According to r2SCAN, Li2 Se2 V1 (space group No. 42) has a magnetization M of 0.6 Bohr magnetons per atom.
According to LDA, Mo1 Ti1 (space group No. 65) (uniaxial strain ε = -0.5% along [010]) (remark: without LO-TO splitting) has a highest optical phonon frequency at Γ of 244 cm⁻¹.
At the PET-OMat-S (machine-learned potential) level, Ag1 Cs5 Se3 (space group No. 189) shows a volume per atom of 48 Å³ per atom.
According to MACE-MPA-0 (machine-learned potential), C1 O8 Si3 (space group No. 156) has a volume per atom of 15 Å³ per atom.